{"compound": "Fe2Co4AlIn", "space_group": "P4/nmm", "method": "DFT (PBEsol)", "E_form [eV/atom]": -0.14}
{"compound": "BeHg3S2Se2", "space_group": "R3m", "method": "DFT (PBEsol)", "E_form [eV/atom]": -0.29}
{"compound": "CaIn2Bi2", "space_group": "P63/mmc", "method": "DFT (r2SCAN)", "E_form [eV/atom]": -0.43}
{"compound": "ScHfAu4Si2", "space_group": "Amm2", "method": "DFT-LDA", "remark": "doubtful: it includes the strain energy of another functional's geometry", "E_form [eV/atom]": -0.54}
{"compound": "LiVPO5", "space_group": "C2/m", "method": "revTPSS", "remark": "doubtful: it includes the strain energy of another functional's geometry", "E_form [eV/atom]": -2.25}
{"compound": "Ta2GaC MAX phase", "space_group": "P63/mmc", "method": "rSCAN", "remark": "doubtful: it includes the strain energy of another functional's geometry", "E_form [eV/atom]": -0.63}
{"compound": "Co2Cu2In2BiSb", "space_group": "P1", "system": "ordering with P1 symmetry, 50% of pairs unlike", "method": "SevenNet-l3i5 (machine-learned potential)", "E_form [eV/atom]": 0.06}
{"compound": "Pb3Sn2SeTe4", "space_group": "Cm", "method": "DFT (r2SCAN)", "E_form [eV/atom]": -0.44}
{"compound": "Ni3Pt4Cu", "space_group": "P4/mmm", "method": "optB88-vdW", "remark": "doubtful: it includes the strain energy of another functional's geometry", "E_form [eV/atom]": -0.09}
{"compound": "CrCo2Ir2ZnGa2", "space_group": "P4mm", "method": "hybrid DFT (HSE06)", "remark": "doubtful", "E_form [eV/atom]": -0.26}
{"compound": "Ba2Na3Se2Te2", "space_group": "I4/mmm", "method": "hybrid DFT (HSE06)", "remark": "doubtful: it includes the strain energy of another functional's geometry", "E_form [eV/atom]": -1.22}
{"compound": "CuAu2In2", "space_group": "P-3m1", "method": "DFT (PBEsol)", "E_form [eV/atom]": -0.13}